{"formula": "Cu3V", "sg": "P4/mmm, tetragonal", "xc": "vdW-DF3-opt2", "near-Fermi-level density of states (DOS, window half-width ≈ 0.4 eV) [states/eV per atom]": 0.693}
{"formula": "AlPt", "sg": "Pnma, orthorhombic", "xc": "HSE06", "near-Fermi-level density of states (DOS, window half-width ≈ 0.4 eV) [states/eV per atom]": 0.246}